First-principles data

| formula | space group | method | result |
|---|---|---|---|
| Na3AuIn2 | Fd-3m | r2SCAN | reflectance dip wavelength 430 nm; dip reflectivity R_dip 50 % |
| CaMg4Pd15 | P4/mmm, no. 123 | r2SCAN | reflectance at a wavelength of 450 nm 57 %; reflectance at a wavelength of 550 nm 57 %; reflectance at a wavelength of 633 nm 55 %; reflectance at a wavelength of 650 nm 56 % |
| Sr3RhSn2 | Pnma, no. 62 | r2SCAN | N(E_F) 0.52 per eV per atom |
| ScTi2GaC | P4/mmm, no. 123 | r2SCAN | worst-axis resistivity scaling figure of merit ρ_0 × λ 15.4 ×10⁻¹⁶ Ω m² |
| Ti8C5 | R-3m, no. 166 | r2SCAN | mean Bader effective charge Q_B of Ti 1.31 e; mean Bader effective charge Q_B of C -2.10 e |
| Mn2ScTaO6 | P21/c, no. 14 | r²SCAN+U | elastic stiffness constant C46 3.9 GPa |
| Bi2MgSnO6 | P21/c, no. 14 | r²SCAN + SOC | VB spin splitting 0.00 meV; coefficient α of the SOC-induced valence-band spin splitting 0.00 eV Å; spin splitting Δ_CB 0.00 meV; spin-splitting coefficient α for conduction electrons 0.00 eV Å |
| Bi3O2F5 | Pnma, no. 62 | HSE06 | theoretical minimum direct energy gap 4.72 eV; theoretical E_g (with SOC) 4.21 eV; theoretical lowest direct bandgap including spin-orbit interaction 4.29 eV |
| Ag2TcCl6 | R-3, no. 148 | r²SCAN+rVV10 shifted to the HSE06 gap | theoretical blueshift of the absorption onset from the bandgap 0.09 eV; photon energy hν at the 10 per micron onset of direct absorption 2.88 eV; linear absorption coefficient (direct transitions, 589 nm) 0.00 per μm; ideal solar cell efficiency for a 0.5 μm thick absorber with direct absorption only 8.3 % |
| CoNi2Ir | P2/m, no. 10 | r2SCAN | mean Bader effective charge Q_B of Co 0.34 e; mean Bader effective charge Q_B of Ni 0.11 e; mean Bader effective charge Q_B of Ir -0.56 e |
| ZrMn11B | P1 | r2SCAN | zirconium 4d density of states at the Fermi energy per eV per zirconium atom 0.63; manganese 3d density of states at the Fermi energy per eV per manganese atom 0.35; boron 2p density of states at the Fermi energy per eV per boron atom 0.17 |
| CrNi6Pd | P4/mmm, no. 123 | r2SCAN | net magnetic moment μ 0.4 Bohr magnetons per atom |
| SrPd9As2 | I41/amd, no. 141 | r2SCAN | mean Bader effective charge Q_B of Sr 1.47 e; mean Bader effective charge Q_B of Pd -0.19 e; mean Bader effective charge Q_B of As 0.13 e |
| C12H8CuN6O7 | C2/c, no. 15 | r²SCAN+rVV10 | electric field gradient (EFG) V_zz at copper nuclei -10.6 ×10²¹ V/m²; EFG asymmetry (Cu) 0.33; magnitude of the Cu quadrupole coupling constant 56.1 MHz; highest ν_NQR(Cu) 28.6 MHz |
| PbNb(PO4)2 | C2/m | r2SCAN | d_NN(P–O) 1.50 Å; d_NN(Nb–O) 1.95 Å; d_NN(Pb–O) 2.62 Å |
| C30H24N4O2 | P1 | r²SCAN+rVV10 shifted to the HSE06 gap | refractive index at 589 nm in a direction 37° from the b axis 1.66; refractive index at 43° from [001] at a wavelength of 589 nm 1.97; n(589 nm) at 28° from the a axis 2.27 |
| V2IrC | R3m, no. 160 | r2SCAN | electric field gradient (EFG) V_zz at carbon nuclei 0.30 ×10²¹ V/m²; EFG asymmetry (C) 0.00 |
| LaMgZn2Si2 | P-3m1, no. 164 | r2SCAN | N(E_F) 0.30 per eV per atom |
| K2PtCl3F | Amm2 | r²SCAN+rVV10 | cohesive energy E_c including the spin-orbit interaction 3.52 eV/atom |
| Mg2Pt9Ge | P4/mmm, no. 123 | r2SCAN | elastic stiffness constant C11 288 GPa; elastic stiffness constant C12 184 GPa; elastic stiffness constant C13 173 GPa; elastic stiffness constant C33 293 GPa; elastic stiffness constant C44 92.7 GPa; elastic stiffness constant C66 108 GPa |
| BaAgB9O15 | R3c | r2SCAN | conduction-band effective mass 0.90 m₀ |
| Hg3GeO2F6 | P-3m1, no. 164 | r²SCAN+rVV10 | Bader volume averaged over Hg sites 21.8 Å^3; Bader volume averaged over Ge sites 5.5 Å^3; Bader volume averaged over O sites 15.1 Å^3; Bader volume averaged over F sites 14.6 Å^3 |
| HfIrGa | Pnma | r2SCAN | Re(ε) at 633 nm 2.3; imaginary part of the relative permittivity at 633 nm 16 |
| CaGa2Sb2O7 | R32 | r2SCAN | convex hull distance ΔE_hull 56 meV per atom; atomization energy per atom 4.72 eV/atom; calculated density 4.67 g/cm3; formation energy E_f calculated with spin–orbit coupling (SOC) -1.988 eV/atom |